Calculations on cleavage on the (210) plane of Ir [Fm-3m] (cut between atomic planes 0.86 Å apart) with r2SCAN+rVV10 on r2SCAN geometries (remark: not checked against measurements) yield a relaxed work of separation (both faces together, in the 1×1 cell) of 7.58 J/m², a rigid work of separation (both faces together, unrelaxed) of 8.07 J/m² and a peak traction (in rigid separation, estimated at r2SCAN's peak opening) of 44.0 GPa. Calculations on S substituting for Ir at the coincidence interface of IrAl(110) with Ta-terminated WC-type TaN(0001) (one solute atom per 1.14 nm², matched at 9:16 surface cells, rotated by 5.9°, TaN strained by -0.4% and -4.2%) with PBEsol (remark: the same calculation in r2SCAN missed its lab check; an idealized interface, with no sites tried inside the TaN; the conductor would break within itself first) yield a Rice-Wang change in the work of separation per solute atom (negative if embrittling) (solute on the TaN fracture surface) of -3.37 eV. With PBEsol, we obtain for Al diffusion along the Σ19 (116)[1-10] symmetric tilt grain boundary in bcc Mo (remark: the same calculation in r2SCAN missed its lab check) an activation energy including any defect formation (along [1-10]) of 1.46 eV. Calculations on F interstitial in amorphous In-Ga-Zn-O (In:Ga:Zn = 2:1:1) (mean over 3 sites with 1 In + 1 Ga around the defect's anion) with HSE06 (remark: a learned potential made the glass; not checked against measurements; a lower hop is often missed; one hop doesn't show how mobile it is) yield a lowest single-hop barrier (charge -1, F moves to another place) of 0.94 eV. Calculations on an O atom (bonded to 3 Ga; 3.16 Å from the defect) at an O vacancy with one H 2.2 Å away (charge -1; as H on metal; the missing O was bonded to 3 Ga; the metals nearest to the vacant site are Ga at 1.6 Å, Ga at 1.6 Å, Ga at 2.5 Å, Ga at 3.2 Å and Ga at 3.3 Å) in amorphous multicomponent oxide with In, Ga and Zn cations in a mole ratio of 1:3:2 with r2SCAN (remark: such values missed their lab check; a learned potential made the glass; metals trap two of the electrons, and in HSE06 such forms are almost never as stable as charge +1) yield a quadrupole coupling C_Q of ¹⁷O of 4.59 MHz and a field-gradient asymmetry η of 0.60. Calculations on an excess fluorine atom in a-WN (in one cell, at the highest saddle of the easiest endless path, with nearby atoms W 1.99, W 2.13, W 2.14, N 2.26, N 2.27 Å away, without zero-point energy) with RPBE on rescaled r2SCAN geometries (remark: not checked against measurements; a cell of the glass isn't fully settled; the settled glass's own saddles weren't calculated, which makes the barrier unsure; a most stable site has a host atom moved to another place, and a lower one may have been missed; for H in metallic glasses such barriers are mostly above the measured ones; a learned potential made the glass) yield an activation energy of diffusion of 2.45 eV. With HSE06, we obtain for substitutional rhenium on the tin site in rutile tin dioxide (net spin 0 μB at charge +3 and 1 μB at charge +2) a transition level above valence band (+3/+2) of 0.45 eV and a transition level below conduction band (+3/+2) of 2.42 eV. Calculations on a surface O atom (bonded to In, and to Ti of the adsorbate; 0.7 Å above the adsorbate-free surface's top heavy atom) beside the adsorbed product of the step O-H* + Ti(NMe2)4 → O-Ti(NMe2)3* + HNMe2 on surface-hydroxylated bixbyite-structured In$_2$O$_3$(111) bearing 3.4 bridge-bonded OH per nm² (coverage 0.56 per nm²) with PBEsol ΔSCF on r2SCAN+rVV10 geometries (remark: its lab check passed, but had no case like this; the product may have lower forms) yield a core-level O 1s binding energy (from the vacuum level of the adsorbate-free surface, calibrated to one measured line) of 534.42 eV and a core-level O 1s binding-energy shift (relative to the substrate's own line) of 0.36 eV. Calculations on the wet chemical oxidation of the Ge-Sn bond in GeSn (cluster model GeF$_3$-SnH$_3$) by HO$_2$⁻ in water (3 further explicit waters, etchant at 1 mol/L, multistep oxidation) with LC-ωPBE-D3(BJ)/SMD//B3LYP-D4 (remark: this method missed its lab check) yield a Gibbs energy of the fourth intermediate relative to the separated reactants (with the bond broken and nothing in its place, 25 °C) of -25.1 kJ/mol, a Gibbs energy of the fifth transition state relative to the separated reactants (Ge-O forms, O-O breaks and H transfer, 25 °C) of 70.6 kJ/mol and a Gibbs energy of the product complex relative to the separated reactants (25 °C) of -420.9 kJ/mol. Calculations on the aqueous cleavage of the Hf-O bond of Hf(OH)F2-OHf(OH)3 (a cluster model of HfO2) by HF2⁻ (3 further explicit waters, etchant at 1 mol/L, a path on which the metal first binds the new group) with PBE0-D3(BJ)/SMD//B3LYP-D4 (remark: this method missed its lab check; the metal has fewer neighbors than in many solids, so may react far more easily than its film; the metal may hold too few waters; ωB97M-V's barriers on metals are below measured ones; forms with a further bridge, which can be much lower, were left out) yield a Gibbs energy barrier at 25 °C (largest rise from the reactants or any minimum reached first) of 62.2 kJ/mol and a log10 of the Eyring rate per bond in s⁻¹ (25 °C, 1 mol/L of etchant) of 1.9. Calculations on a defect pair of a vacancy on the oxygen sublattice and substitutional magnesium on the hafnium site in baddeleyite-type hafnium oxide (on the O site with 3 Hf neighbours at a mean 2.08 Å, net spin 1 μB at charge -1 and 0 μB at charge -2, in a metastable form at charge -2) with HISS (remark: such values missed their lab check) yield a relaxation energy (charge -1, from the geometry of charge -2) of 1.11 eV, a Huang Rhys factor (charge -1, from the geometry of charge -2) of 32, an effective phonon energy (charge -1, along the -1/-2 configuration coordinate) of 29 meV, a relaxation energy (charge -2, from the geometry of charge -1) of 1.00 eV, a Huang Rhys factor (charge -2, from the geometry of charge -1) of 30 and an effective phonon energy (charge -2, along the -1/-2 configuration coordinate) of 27 meV. Calculations on an O atom (bonded to 2 In and 1 Zn; to 3 In and 1 Zn without the defect; 2.12 Å from the defect) at interstitial H (charge +1; as a hydroxyl; nearest metals In at 2.6 Å, In at 2.6 Å, In at 2.8 Å, Zn at 2.9 Å and Zn at 3.1 Å) in a-In-Zn-O (cation ratio In:Zn = 1:1) with HSE06 on r2SCAN geometries (remark: such values missed their lab check; a learned potential made the glass) yield a quadrupole coupling C_Q of ¹⁷O of 3.82 MHz. Calculations on ZrO$_2$ (polar orthorhombic Pca2₁) doped with Ca on 6.25% of the cation sublattice and charge-balanced by vacancies on 3.12% of O sites ((001) film at +2% biaxial strain, one quasi-random Zr30Ca2O62 cell) with r2SCAN+rVV10 (remark: not checked against measurements; the polar phase is strongly distorted; linear only in small fields) yield a mean static permittivity (at fixed strain) of 51.2, a static permittivity normal to the film (at fixed strain) of 84.0, a static permittivity along the long axis a (at fixed strain) of 24.3, a static permittivity along b (at fixed strain) of 45.3 and a static permittivity along the polar axis c (at fixed strain) of 84.0. Calculations on zinc blende AlN with Li on 2.08% of the cation sites and Hf on 4.17% of the cation sites (stress-free, one quasi-random Al45Hf2LiN48 cell) with r2SCAN (remark: the same calculation in HSE06 missed its lab check) yield a theoretical band gap (counting any defect levels) of 2.4 eV. Calculations on an O atom (neighbours In at 2.06 Å (which has 6 O), In at 2.06 Å (5 O), In at 2.17 Å (6 O)) in a-In-Ga-O (cation ratio In:Ga = 3:1) (defect-free, quenched sample 8, 1 eV broadening, energy scale calibrated to ZnO's measured peak) with r2SCAN with a full core hole (remark: such values missed their lab check; a learned potential made the glass) yield an onset of the O K-edge absorption (where the cross-section reaches 0.25 Mb) of 531.32 eV, a centroid of the O K-edge absorption (over 528 to 548 eV) of 538.46 eV, a peak energy of the O K-edge absorption (1st of 2 peaks) of 533.2 eV and a peak energy of the O K-edge absorption (2nd of 2 peaks) of 539.3 eV. Calculations on substitutional rhenium on the magnesium site in ordered Mg$_{0.5}$Zn$_{0.5}$O [Pmc2$_1$] (an ordered alloy) with HSE06 yield a highest stable charge of 4 e and a lowest stable charge of 0.00 e.